HSE06 predicts that F on O's site next to a vacancy of Ga in β-Ga2O3 (space group C2/m) (on the Ga site with 4 O neighbours at a mean 1.84 Å and the O site with 3 Ga neighbours at a mean 1.91 Å, net spin 1 μB at charge -1 and 0 μB at charge -2, in a metastable form at charge -1) (remark: such energies were too low in their lab check) has a vertical optical emission energy, conduction band to defect, charge -1 before capture of 1.32 eV and a vertical photoionisation energy for electron release from charge state -2 of 3.76 eV.
B3LYP-D4/C-PCM gives the first intermediate in the aqueous cleavage of the Si-Si bond of Si(SiH3)(OH)2-SiH3 (a cluster model of silicon) by F⁻ (2 further explicit waters, etchant at 1 mol/L, associative path; at this point: adduct) a Si(central)–Si(leaving) bond length of 2.360 Å, an internuclear separation R(Si–F) of the new bond of 1.825 Å and a new bond–leaving group bond angle of 86 deg.
RPBE//rev-vdW-DF2 gives the reaction Ni(EtCp)2(g) + 1/2 Si2H6(g) → NiSi(s) + 2 cyclo[C(CHCH3)CHCHCHCH](g) + 5/2 H2(g) (remark: this method missed its lab check, putting depositions too far uphill) a reaction energy without zero-point or thermal corrections of 0.06 eV, a Gibbs free energy change at 200 °C for gaseous reactants and products each at 1 bar of -2.12 eV, a Gibbs free energy change at 300 °C for gaseous reactants and products each at 1 bar of -2.50 eV and a Gibbs free energy change at 400 °C for gaseous reactants and products each at 1 bar of -2.89 eV.
B3LYP-D4/C-PCM gives the third transition state in the aqueous cleavage of the Si-N bond of Si(OSiH3)2(NH2)-NHSiH3 (a cluster model of silicon oxynitride) by HF with H3PO4 (3 further explicit waters, etchant at 1 mol/L, its parts already together, associative path; at this point: Si-F forms and H transfer) a Si–N_LG distance (LG: leaving group) of 1.942 Å, a modulus of the imaginary frequency ωi of 67 cm^-1, a length of the forming Si–F bond of 2.741 Å and a ∠(forming bond, bond to LG) of 75 deg.
PBEsol (partly with r2SCAN force constants) + T-matrix and Boltzmann transport gives Rh on Zn's site in wurtzite ZnO (space group P63mc) (neutral, 3 unpaired electrons, 1e20 defects/cm³, averaged over directions) (remark: the same calculation in r2SCAN missed its lab check; leaves out scattering by the defect's spin or reorientation) a lattice thermal conductivity (T = 300 K, boundary mean free path Λb = 20 nm) of 8.89 W/(m K), a lattice thermal conductivity (T = 300 K, boundary mean free path Λb = 100 nm) of 15.4 W/(m K) and a lattice thermal conductivity (T = 300 K, boundary mean free path Λb = 1000 nm) of 22.0 W/(m K).
rev-vdW-DF2 gives the reaction N2H4* → 2 NH2* on Ru(0001) precovered with 2.9 PF3 per nm² (1.02 nm² cell) a d(N–N) at the saddle point for the bond being cleaved of 1.96 Å, a transition-state imaginary-mode wavenumber with immobile slab atoms, sign dropped of 345 cm^-1, a net Bader charge of the adsorbate at the transition state of -0.07 e and a ΔZPE‡ (forward) of -0.12 eV.
rev-vdW-DF2 predicts that the band of the skeletal bend at N bonded to two C and two Ga (mixed with the skeletal bend at Ga bonded to four N; the lower in wavenumber of 2 such; one mode per cell) at the reacting site after the step Hf(NMe2)4 → Hf(NMe2)3* + NMe2* on bare GaN(10-10) surface with no adsorbates (1.0 nm² surface cell) (remark: not checked against measurements; the product may have lower forms) has an infrared intensity per cell for polarization perpendicular to the surface of 0.0 km/mol.
optB86b-vdW on r2SCAN geometries predicts that Li migration by the vacancy mechanism in Ru2Al3 (space group I4/mmm) (on Al's site, paired with a vacancy of Al) (remark: not checked against measurements; an upper bound; activation energies built on it missed their lab check) has a migration barrier within the (001) plane of 0.76 eV, an upper limit on the migration energy for diffusion in all three dimensions of 2.59 eV and a maximum saddle-point energy of the dopant-moving jumps, with the lowest dopant–vacancy pair as zero of 0.28 eV.
HSE06 on r2SCAN geometries predicts that a Ga atom (bonded to 4 O at 1.79 to 1.89 Å) in amorphous Ga-Zn oxide (Ga:Zn = 2:1) (defect-free, quenched sample 6) (remark: such values missed their lab check; a learned potential made the glass; the sign means little, as η is near 1) has a ⁷¹Ga QCC (C_Q) of 15.2 MHz.
DD-RSH-CAM predicts that Na on Al's site in GaAlSb2 (space group P-4m2) (an ordered alloy) has a minimum Na–Sb interatomic distance in charge state 0 of 2.84 Å, a magnitude of the Na displacement from its lattice site for defect charge 0 of 0.59 Å, a minimum Na–Sb interatomic distance in charge state -1 of 2.82 Å, a magnitude of the Na displacement from its lattice site for defect charge -1 of 0.22 Å, a minimum Na–Sb interatomic distance in charge state -2 of 2.78 Å and a magnitude of the Na displacement from its lattice site for defect charge -2 of 0.02 Å.
r2SCAN ΔSCF on HSE06 geometries predicts that an O atom (bonded to 1 H at 0.99 Å, 1 Zn at 1.97 Å and 1 In at 2.16 Å; bonded to the added H; 6.3 Å into the amorphous InGaZn4O7 from the interface) at N on O's site with added H (charge +3; spin moment 1 μB; 5.8 Å into the amorphous InGaZn4O7 from the interface) in a stack of amorphous Al2O3 film on amorphous InGaZn4O7 (remark: atoms' shifts narrowly missed their lab check; one small model of the interface; the mean of any spin-split line; includes a wider rearrangement of the stack; atoms move off their sites) has an O 1s core-electron binding energy shift (ΔCEBE), zeroed at the interior average of the amorphous InGaZn4O7 film without the defect of 1.81 eV.
ωB97M-V/C-PCM//B3LYP-D4 gives the aqueous reaction between SiF3(N(CH3)(SiH3)) and H2O yielding SiH3(NHCH3) plus SiF3(OH) (undissociated solutes at 1 mol L⁻¹ in pure water, no explicit solvent molecules) (remark: checked against only a few measurements) a reaction Gibbs energy ΔrG at 25 °C of -38.2 kJ mol⁻¹.
HSE06 on r2SCAN+rVV10 geometries gives hexagonal 2H-MoTe2 (P63/mmc) with Mo sites 4.17% occupied by Ta (5.4×10²⁰ dopants/cm³) (non-SOC calculation, bulk layered phase, ordered array of charge-neutral dopants, undoped lattice constants from r2SCAN+rVV10) (remark: this method missed its lab check) an optical mass m_opt of the pristine host in the rigid-band approximation (RBA) at equivalent hole doping of 1.12 m_0 and an unscreened plasma frequency ħω_p (rigid-band model of the undoped host, same hole density) of 0.814 eV.
PBEsol on HSE06 geometries gives Cr replacing Mg in MgO (space group Fm-3m, no. 225) (charge +2, spin 1, about C2h symmetry, nucleus: Cr with 6 O at 1.92 to 1.99 Å, part of the defect and with the most spin) (remark: not checked against measurements) a chromium-53 nuclear quadrupole coupling constant (NQCC) of 28.2 MHz.
HSE06 ΔSCF gives an O atom (bonded to 2 Si at 1.61 to 1.68 Å with an angle of 125°; 2.5 Å from the defect's centre; 0.9 Å into the amorphous SiO2 from the interface at the Si face (0001) of 4H-SiC) at an O vacancy with added H (charge +1; 0.8 Å into the amorphous SiO2 from the interface at the Si face (0001) of 4H-SiC) in a stack of nitrogen-containing SiO2 on the ±(0001) surfaces of 4H-SiC (remark: atoms' shifts narrowly missed their lab check; one small model of the interface; a lower structure may be missing) a ΔEB(O 1s) relative to the same atom in the defect-free system of 1.06 eV.
r2SCAN+rVV10 gives an isolated Cu adatom on Ta(110) with 25% Mn in the top layer (remark: this method missed its lab check on metal adatoms; the clean slab's structure differs between functionals; the added element's arrangement is assumed) an adsorption energy relative to the free atom (negative = bound) of -4.082 eV.